Simulation summary

orthorhombic Ge4Ir2LaSr (010) [Amm2], 4.4 Å thin film
functional: optB88-vdW
remark: doubtful: it includes the strain energy of another functional's geometry
γ_surf: 1.1 J m⁻²